Calculations on a surface Zn atom (bonded to 3 O, and to O of the adsorbate; 1.3 Å below the adsorbate-free surface's top heavy atom) beside reacted H2O2 (split into HO2 (on Zn) and H (on O)) on bare amorphous InGaZnO4 (coverage 0.86 per nm²) with PBEsol ΔSCF on r2SCAN+rVV10 geometries (remark: its lab check passed, but had no case like this; one small patch, and a learned potential made the glass; its calibration, in a metal, may not carry over; other products may be lower) yield a BE(Zn 2p3/2) relative to E_vac of the surface prior to adsorption (single-line experimental calibration) of 1027.63 eV.